DFT results

Calculations on O2 on mono-Cl-terminated Ge(100)-(2×1), both dimer atoms carrying one Cl each (coverage 0.78 per nm², reacted: 2 of its O on 1 Ge, inserted into a surface bond, and in the surface 1 Ge-Ge bond opened) with r2SCAN+rVV10 (remark: not checked against measurements; other products may be lower) yield an adsorption energy with surface reaction, referenced to the gas-phase molecule (exothermic negative) of -1.21 eV.
Calculations on the elementary step SiHI* + * → SiI* + H* on Cu(111) with r2SCAN+rVV10//rev-vdW-DF2 (remark: the same calculation in rev-vdW-DF2 missed its lab check) yield an activation barrier relative to the adsorbed reactant of 0.42 eV.
With DFT (r2SCAN), we obtain for a Ga atom (neighbours O at 1.82, 1.82 and 1.84 Å; H at 1.61 Å; nearest metal Ga at 2.85 Å; 1.61 Å from the defect) at an O vacancy holding one H (charge +1; as H on metal; the missing O was bonded to 1 In and 2 Ga; nearest metals Ga at 1.8 Å, Ga at 2.2 Å, In at 2.3 Å, In at 3.2 Å and Ga at 3.2 Å) in amorphous indium-gallium oxide (3:1 In:Ga) (remark: not checked against measurements; a learned potential made the glass; without the cell's charged background, about 0.2 eV higher per unit of positive charge; with the core hole its sign may differ) an initial-state Ga 1s core-level binding energy shift relative to the Ga average in the defect-free film of 0.62 eV and an initial-state Ga 1s core-level shift (CLS) from the same atom's binding energy in the pristine structure of 0.61 eV.
Calculations on Al_S defect in a free-standing 2H-MoS2 monolayer with r2SCAN+rVV10 (remark: such values missed their lab check) yield a (+1/0) charge transition level above the VBM of 0.23 eV, a (+1/0) charge transition level below the CBM of 1.54 eV, a (+1/0) transition level referenced to vacuum of -5.93 eV, a (0/−1) charge transition level above the VBM of 1.35 eV, a (0/−1) charge transition level below the CBM of 0.42 eV and a (0/-1) transition level referenced to vacuum of -4.81 eV.
With a collision-limit estimate on ωB97M-V//PBE0-D3(BJ), we obtain for the gas-phase reaction TaCl3(NMe2)2 → TaCl3(NMe2) + NMe2 (remark: not checked against measurements) an upper-limit estimate of log10(k∞ / s⁻¹) at T = 200 °C of -11.7, an upper-limit estimate of log10(k∞ / s⁻¹) at T = 300 °C of -6.2 and an upper-limit estimate of log10(k∞ / s⁻¹) at T = 400 °C of -2.3.
With HSE06 on r2SCAN geometries, we obtain for a Zn atom (bonded to 4 O; 2.54 Å from the defect) at interstitial H (charge -1; as a hydroxyl; nearest metals Ga at 2.4 Å, Ga at 2.5 Å, Zn at 2.5 Å, Ga at 2.6 Å and In at 2.7 Å) in InGaZnO4 quenched into the amorphous state at 3 K ps⁻¹ (remark: such values missed their lab check; a learned potential made the glass; metals trap two of the electrons, and in HSE06 such forms are almost never as stable as charge +1; includes a lasting rearrangement of the glass) a QCC C_Q for Zn-67 of 15.3 MHz.
Calculations on aqueous Si-Sn scission with HF2⁻ as the etching species (Si(OH)3-SnH3 cluster for SiGeSn) (extra explicit waters: 3, etchant: 1 M, mechanism: associative) with ωB97M-V/SMD//B3LYP-D4 (remark: this method missed its lab check; in ωB97M-V/SMD it lies below a neighboring minimum, so is no barrier from that side) yield a G_rel(TS2) at 25 °C (Si–Sn bond rupture, isolated reactants = 0) of 21.1 kJ mol⁻¹.
With ωB97M-V//ωB97X-D3(BJ), we obtain for ion-pair production in the gas phase (e + AsH2 → AsH⁺ + H⁻ + e) (remark: not checked against measurements) a minimum energy thermochemically required for the reaction at 0 K of 11.60 eV.
Calculations on the reaction O-H* + Ru(tmm)(CO)3 → O-Ru(CO)3(tmm·H)* (Ru(tmm)(CO)3 = tricarbonyl(trimethylenemethane)ruthenium) at a full inhibitor layer of 2,2,6,6-tetramethyl-3,5-heptanedione (enol) (bound by Hthd + OH* → C11H19O2* + H2O; 1.4 per nm²) on amorphous SiO2 with 4.1 OH per nm² (1.45 nm² cell) with r2SCAN+rVV10 (remark: not checked against measurements; one patch of a glass that a learned potential made; the reference layer relaxed to a lower form; the slab has a lower form) yield an adsorbed-product state energy with respect to the isolated reactants of 0.55 eV.
Calculations on a Zn atom (bonded to 4 O; 3.14 Å from the defect) at an O vacancy holding two H (charge 0; as two H on metals; the missing O was bonded to 2 In and 1 Zn; nearest metals Zn at 1.9 Å, In at 2.0 Å, In at 2.1 Å, In at 3.1 Å and In at 3.4 Å) in amorphous indium-zinc oxide (1:1 In:Zn) with DFT (r2SCAN) (remark: not checked against measurements; a learned potential made the glass; includes a lasting rearrangement of the glass; with the core hole its sign may differ) yield an initial-state Zn 1s core-level binding energy shift relative to the Zn average in the defect-free film of -0.03 eV and an initial-state Zn 1s core-level shift (CLS) from the same atom's binding energy in the pristine structure of 0.08 eV.
With DFT (r2SCAN), we obtain for polar o-ZrO2 with 6.25% of the cations replaced by Gd and 1.56% of the O sites left vacant as compensation (coherently strained (001) film, +3% biaxial, disorder represented by one Zr30Gd2O63 quasirandom cell, single ferroelectric domain, 1-axis long, 3-axis parallel to the fluorite-referenced polarization) (remark: not checked against measurements) an effective piezoelectric coefficient d33,f of a clamped film along the film normal of -7.20 pm/V.
Calculations on a mercury-for-hafnium substitution in monoclinic HfO2 in P2_1/c (total spin moment of 1 μB in the -3 charge state and 0 μB in the -4 charge state, with a metastable structure in the -3 charge state) with DD-r2SCAN (remark: one charge is never the lowest (negative U); it has rearranged away from the named sites; the host also self-traps holes; such barriers missed their lab check, and real ones can be far lower) yield a Marcus hole-capture barrier, q = -4 of 1.35 eV.
With LC-ωPBE-D3(BJ)/SMD//B3LYP-D4, we obtain for the cleavage of the Si–O bond by aqueous F⁻ in the Si(OSiH3)2(OH)-OSiH3 cluster model of SiO2 (extra explicit waters: 3, etchant: 1 M, mechanism: associative) (remark: this method missed its lab check) a relative Gibbs energy of the pre-reactive complex (25 °C, separated reactants as zero) of 24.6 kJ mol⁻¹, a G(TS1) − G(separated reactants) for Si–F formation at 25 °C of 44.1 kJ mol⁻¹, a Gibbs free energy change for forming the intermediate adduct from the separated reactants at 25 °C of 33.2 kJ mol⁻¹, a G_rel(TS2) at 25 °C (Si–O bond rupture, isolated reactants = 0) of 84.8 kJ mol⁻¹ and a ΔG(separated reactants → product complex) at 25 °C of 37.1 kJ mol⁻¹.
Calculations on the gas-phase reaction Mo(NH2)6 → Mo(NH2)5 + NH2 with a collision-limit estimate on r2SCAN-D4//PBE0-D3(BJ) (remark: not checked against measurements) yield an upper-limit estimate of log10(k∞ / s⁻¹) at T = 200 °C of 2.3, an upper-limit estimate of log10(k∞ / s⁻¹) at T = 300 °C of 5.5 and an upper-limit estimate of log10(k∞ / s⁻¹) at T = 400 °C of 7.7.
Calculations on a surface Mo atom (bonded to 10 Mo, and to Si and Cl of the adsorbate; 0.1 Å above the adsorbate-free surface's top heavy atom) beside reacted SiH2Cl2 (split into SiH2 (on Mo) and 2 × Cl (on Mo)) on bare Mo(110) surface (θ = 0.89 nm⁻²) with RPBE ΔSCF on r2SCAN+rVV10 geometries (remark: its lab check passed, but had no case like this; other products may be lower) yield a Mo 3d5/2 binding energy (referenced to the Fermi level, calibrated to one measured line) of 227.68 eV and a Mo 3d5/2 CLS relative to the substrate component of -0.21 eV.
With HSE06 on r2SCAN geometries, we obtain for interstitial Ru in amorphous Ga2O3 (most stable site in each amorphous cell, cell-averaged) (remark: not checked against measurements; a learned potential made the glass) a (+4/+3) charge transition level above the VBM of 1.20 eV.
Calculations on a gold-for-silicon substitution in 3C-SiC with hybrid DFT (HSE06) yield a shortest Au–C separation, defect charge +2 of 2.08 Å, an off-center distance of the Au dopant, charge state +2 of 0.02 Å, a shortest Au–C separation, defect charge +1 of 2.09 Å, an off-center distance of the Au dopant, charge state +1 of 0.01 Å, a shortest Au–C separation, defect charge 0 of 2.12 Å and an off-center distance of the Au dopant, charge state 0 of 0.01 Å.
Calculations on orthorhombic antipolar HfO2 (space group No. 61, Pbca) containing tellurium on 12.5% of its cation sites (fully relaxed, single Hf28Te4O64 SQS) with r2SCAN+rVV10 (remark: not checked against measurements) yield a calculated band-gap energy (counting any defect levels) of 3.48 eV.
Calculations on AlF2 on Al/Co-terminated CoAl(110) with rev-vdW-DF2 yield a smallest bond length between Al of the adsorbate and Co of the surface of 2.45 Å, a shortest Al(adsorbate)–Al(surface) bond length of 2.67 Å, a smallest bond length between F of the adsorbate and Al of the surface of 1.98 Å and a maximum Al-F bond length within the adsorbate of 1.79 Å.
With r2SCAN+rVV10, we obtain for a stack of MoS2, MoS2 and WS2 (bottom to top) in AbA BaB AbA stacking (sites lettered from the bottom, anions in capitals, strained to a common lattice) (remark: not checked against measurements) a CBM weight on layer 2 from the bottom of 100 % and a CBM weight on layer 3 from the bottom of 0.00 %.
Calculations on gaseous IrCl2Br (name: bromodichloroiridium) with r2SCAN-D4//ωB97X-D3(BJ) yield an electronic energy of the singlet state with respect to the triplet state of 0.37 eV and a quintet-state electronic energy with respect to the triplet state of 0.38 eV.
With ωB97M-V/SMD//B3LYP-D4 with 12 explicit outer waters plus a DLPNO-CCSD(T) correction found without them, we obtain for the reaction [Cu(H2O)4]⁺ + C2H3N ⇌ [Cu(C2H3N)(H2O)3]⁺ + H2O in aqueous solution (ligand, in any protonation state: acetonitrile) (remark: the same calculation in ωB97M-V/SMD missed its lab check; the method's mean absolute error on like measurements is 2.3 log units) a log10 K_assoc at T = 25 °C of 5.4.
With LDA on r2SCAN+rVV10 geometries, we obtain for a 180° domain wall on the (010) plane of Pca2_1 Hf0.857La0.071Ta0.071O2 (tetragonal mode changing sign across the wall, no offset between polar layers, locally Pbca, one random occupation of a 168-site cell) (remark: not checked against measurements) a domain wall energy density of -55 mJ/m² and a mean barrier for the wall to move one step, held flat (with oxygen crossing the cation plane) of 292 mJ/m².
With LC-ωPBE-D3(BJ)/SMD//B3LYP-D4, we obtain for the aqueous cleavage of the Si-O bond of SiF3-OB(OH)3⁻ (a cluster model of borosilicate glass) by water (associative mechanism, in pure water, 3 extra water molecules treated explicitly) (remark: this method missed its lab check; no saddle was found, so a constrained structure stands in for it) a ΔG_TS4 relative to the sum of the isolated reactants (Si-O scission, T = 25 °C) of 24.1 kJ mol⁻¹.
With transition-state theory on rev-vdW-DF2//r2SCAN+rVV10, we obtain for Hf(NO3)4 adsorbed on a full inhibitor layer of acetic acid (bound by AcOH → C2H3O2* + ½ H2; 7.4 per nm²), less one molecule per cell, on pristine W(110) (10 Pa gas pressure, 1.48 nm² cell) (remark: not checked against measurements; the adsorbed precursor is ionized, so this holds only at about one per cell; with estimated vibrations) a log10 θ_mol,eq (fractional, non-reactive) at 250 °C of -4.7.
With B2GP-PLYP-D3(BJ)//ωB97X-D3(BJ), we obtain for ion-pair production in the gas phase (e + CH2ClCH2Cl → CH2ClCHCl⁺ + H⁻ + e) (parent molecule: 1,2-dichloroethane) (remark: not checked against measurements) a minimum energy thermochemically required for the reaction at 0 K of 11.68 eV.
With r2SCAN+rVV10, we obtain for the 180° DW on (100) in tetragonal BaTiO3 (under -2% biaxial strain in the plane normal to the polar axis) (remark: not checked against measurements) a calculated band-gap energy (of a single domain, on the supercell's k-mesh) of 2.32 eV, a calculated band-gap energy (with the walls, on the supercell's k-mesh) of 2.31 eV, a VBM shift relative to a single domain of 0.00 eV and a change in conduction band minimum from the single-domain value of -0.01 eV.
Calculations on the reaction PH3(g) → PH2* + H* (dissociative adsorption) at the two atoms of one dimer (bare Si and bare Si) on clean silicon (001) 2×1 surface with one arsenic atom in the nearest like top-layer site not bonded to the site (2.36 nm² surface cell) with r2SCAN+rVV10 (remark: this method missed its lab check on barriers) yield a ΔETS with reactants at infinite separation as reference of -0.56 eV and a reverse barrier of 1.88 eV.
With transition-state theory on r2SCAN+rVV10, we obtain for the reaction HfCp(NMe2)3 → C11H22HfN3* + H* (by C-H scission; HfCp(NMe2)3 = (cyclopentadienyl)tris(dimethylamido)hafnium) at a full inhibitor layer of thiophene (bound by thiophene → C4H4S*; 2.5 per nm²) on pristine Ru(0001) (10 Pa gas pressure, 1.57 nm² cell) (remark: not checked against measurements; with estimated vibrations) an Arrhenius Ea of the reaction from the adsorbed state at 250 °C of 0.48 eV, a log₁₀ of the Arrhenius prefactor for the surface reaction starting from the adsorbed state, in s⁻¹, at 250 °C of 8.4, a log10 of the rate constant from the adsorbed state in s⁻¹ at 250 °C of 3.8, a log10 kr (reverse reaction, kr in s⁻¹) at 250 °C of 12.2 and a log10 of the probability of reaction per gas-surface collision at 250 °C of -6.9.
Calculations on ion-pair production in the gas phase (e + RuOI → RuO⁺ + I⁻ + e) with ωB97M-V//ωB97X-D3(BJ) (remark: not checked against measurements; a ground state's spin is unsure) yield a minimum energy thermochemically required for the reaction at 0 K of 7.87 eV.
Calculations on the gas-phase dissociative electron attachment e⁻ + TiCl4(PMe3) → TiCl3(PMe3) + Cl⁻ with PBE0-D3(BJ)//ωB97X-D3(BJ) (remark: not checked against measurements) yield a minimum energy thermochemically required for the reaction at 0 K of -0.30 eV.
With B2GP-PLYP-D3(BJ)//ωB97X-D3(BJ), we obtain for the gas-phase dissociative ionization e⁻ + MgCl(OEt) → MgCl⁺ + OEt + 2 e⁻ (remark: not checked against measurements; a structure keeps a stray imaginary mode) a minimum energy thermochemically required for the reaction at 0 K of 11.78 eV.